First-principles data

tetragonal intermetallic Pt3CuAl2 [P4/mmm, no. 123]; MACE-MPA-0 (machine-learned potential); c44: 70.18 GPa; Voigt-Reuss-Hill Poisson ratio ν_VRH: 0.360; longitudinal wave speed c_L in a polycrystal: 4.345 km s⁻¹; shear sound speed (polycrystalline): 2.030 km s⁻¹; θ_D from elastic constants: 280.5 K
Cu7Al3 [C2/m]; PET-OMat-S (machine-learned potential) (remark: without LO-TO splitting); top zone-centre optical mode: 309 cm^-1